dissociation of adsorbed CH3C(CH2)OH into adsorbed CH3C(CH)OH and H on Ru(0001); harmonic transition-state theory on optB88-vdW//rev-vdW-DF2 (remark: the same calculation in rev-vdW-DF2 missed its lab check on barriers); log10 of the forward rate coefficient in s⁻¹ at 200 °C: 11.1; log10 of the forward rate coefficient in s⁻¹ at 300 °C: 11.5; log10 of the forward rate coefficient in s⁻¹ at 400 °C: 11.7; log10 of the backward rate constant in site⁻¹ s⁻¹ at 300 °C and unit coverages: 7.5; log10 of the reactive sticking coefficient at 300 °C: 0.0
a-TiO2 slab with 4.1 surface OH per nm², bis(cyclopentadienyl)dimethylhafnium adsorbed, 1.46 nm² cell; transition-state theory on r2SCAN+rVV10 (remark: not checked against measurements; one patch of a glass that a learned potential made); Arrhenius parameter Ea of molecular desorption at 250 °C: 0.98 eV; log10 of the attempt frequency for molecular desorption in s⁻¹ at 250 °C: 18.1; log10 of the rate coefficient for molecular desorption in s⁻¹ at 150 °C: 6.4; log10 of the rate coefficient for molecular desorption in s⁻¹ at 250 °C: 8.7; log10 of the rate coefficient for molecular desorption in s⁻¹ at 350 °C: 10.2; log10 of the rate coefficient for molecular desorption in s⁻¹ at 450 °C: 11.2